- W2RhIr2B5 in No. 44, 193Ir Mössbauer spectroscopy: r2SCAN meta-GGA nuclear quadrupole splitting of Ir 2.04 mm/s, main component V_zz of the EFG tensor at Ir 12.8 ×10²¹ V/m², η of the EFG at Ir 0.46
- ordered FeSe0.5S0.5 in No. 99: r2SCAN+rVV10 shifted to the HSE06 gap long-wavelength index of refraction 2.87, ε_inf 8.34, n at 589 nm 3.44, long-wavelength birefringence 0.848, optical anisotropy Δn (589 nm) 1.709, direct-transition absorption onset at α = 1 × 10⁴ cm⁻¹ 2.08 eV
- Au2SCl2 in P-1: r2SCAN+rVV10 shifted to the HSE06 gap n at 589 nm 1.99
- Na14Cd2O9 in P-3, interstitial Cd: r2SCAN with HSE06 band edges (remark: further charges may be stable) (1+/2+) level relative to the valence band maximum 2.50 eV, (1+/2+) level's depth below the conduction band minimum 0.39 eV
- Rb3Ag2NiF9 in P-3m1: HSE06 hybrid DFT magnitude of the largest Ni magnetic moment within atomic spheres 1.71 μB, magnitude of the largest Ag magnetic moment within atomic spheres 0.61 μB, magnitude of the largest F magnetic moment within atomic spheres 0.15 μB
- Na3InCl6 in No. 163, holes in the valence band: r2SCAN + spin-orbit coupling (remark: The holes are so heavy that they may hop rather than move in bands, which the calculation assumes) (S²σ/τ)_max at T = 300 K 7.0 ×10¹⁰ W/(m K² s), (S²σ/τ)_max at T = 600 K 7.5 ×10¹⁰ W/(m K² s), (S²σ/τ)_max at T = 900 K 7.9 ×10¹⁰ W/(m K² s)
- Ba4BiPO in No. 107: HSE06 + spin-orbit coupling intrinsic σ/τ at 300 K 1.6e-06 ×10¹⁸ per Ω m s
- K2RuOs3O12 in No. 5: HSE06 hybrid DFT computed smallest direct band-gap energy E_g,dir 0.32 eV
- MgRhPt2 in No. 65: r2SCAN meta-GGA η of the EFG at Rh 0.00
- InGaO3 in R-3, self-trapped hole: r2SCAN meta-GGA hopping barrier 0.09 eV
- Hf2IrAu3 in P4mm, 193Ir Mössbauer spectrum: r2SCAN meta-GGA nuclear quadrupole splitting of Ir -3.83 mm/s, main component V_zz of the EFG tensor at Ir -24.9 ×10²¹ V/m², η of the EFG at Ir 0.00
- CrRu5Ga4 in No. 123: r2SCAN + spin-orbit coupling orbital contribution to the Cr magnetic moment with spins oriented along the c axis 0.017 μB, Cr orbital moment for magnetization along the a axis 0.004 μB